Computed values

formula  space group  method  result
ZrTa₂Mn₃  P4/mmm, tetragonal  r2SCAN  average Bader charge of Zr 1.18 e; average Bader charge of Ta 0.69 e; average Bader charge of Mn -0.86 e
La2MgFe2  Cmmm  r2SCAN  average Bader charge of La 1.01 e; average Bader charge of Mg 0.18 e; average Bader charge of Fe -1.10 e
LaScS₃  Pnma, orthorhombic  r2SCAN  average Bader charge of La 1.94 e; average Bader charge of Sc 1.86 e; average Bader charge of S -1.27 e
Sc₄Ni₂In₅  P2/m, monoclinic  r2SCAN  average Bader charge of Sc 1.47 e; average Bader charge of Ni -1.36 e; average Bader charge of In -0.63 e
KNaSc2Cl8  P2/m  r²SCAN+rVV10  average Bader charge of K 0.85 e; average Bader charge of Na 0.89 e; average Bader charge of Sc 2.03 e; average Bader charge of Cl -0.73 e
TlCr2HfO8  P2/c  r²SCAN+U  average Bader charge of Tl 0.90 e; average Bader charge of Cr 2.18 e; average Bader charge of Hf 2.76 e; average Bader charge of O -1.00 e
Li₂Sr₃Mg₂Bi₄  P-3m1, trigonal  r²SCAN+rVV10  average Bader charge of Li 0.85 e; average Bader charge of Sr 1.39 e; average Bader charge of Mg 1.52 e; average Bader charge of Bi -2.23 e
Cu₂HgSiSeS₃  Cm, monoclinic  r2SCAN  average Bader charge of Cu 0.52 e; average Bader charge of Hg 0.56 e; average Bader charge of Si 2.50 e; average Bader charge of Se -0.85 e; average Bader charge of S -1.08 e
MgPd₆Ag₂  P4₂/mnm, tetragonal  r2SCAN  average Bader charge of Mg 1.62 e; average Bader charge of Pd -0.25 e; average Bader charge of Ag -0.05 e
C₁₈H₁₀F₄N₂O₅Zn  P-1, triclinic  r²SCAN+rVV10  average Bader charge of N -1.35 e; average Bader charge of H 0.21 e; average Bader charge of Zn 1.36 e; average Bader charge of C 0.46 e; average Bader charge of O -1.25 e; average Bader charge of F -0.68 e
ZrNb₁₄W  Cmmm, orthorhombic  r2SCAN  average Bader charge of Zr 0.85 e; average Bader charge of Nb 0.02 e; average Bader charge of W -1.12 e
Tl₃NpBr₆  P2₁/c, monoclinic  r²SCAN+U  average Bader charge of Tl 0.72 e; average Bader charge of Np 1.99 e; average Bader charge of Br -0.69 e
VFe₃  Fm-3m, cubic  r2SCAN  average Bader charge of V 0.89 e; average Bader charge of Fe -0.30 e
YPdGe₃  Cmmm, orthorhombic  r2SCAN  average Bader charge of Y 1.73 e; average Bader charge of Pd -0.95 e; average Bader charge of Ge -0.26 e
TaVRu₂  P4/mmm, tetragonal  r2SCAN  average Bader charge of Ta 1.04 e; average Bader charge of V 1.16 e; average Bader charge of Ru -1.10 e
Zr₃Ir₆Si₅  Pmmn, orthorhombic  r2SCAN  average Bader charge of Zr 1.80 e; average Bader charge of Ir -1.71 e; average Bader charge of Si 0.97 e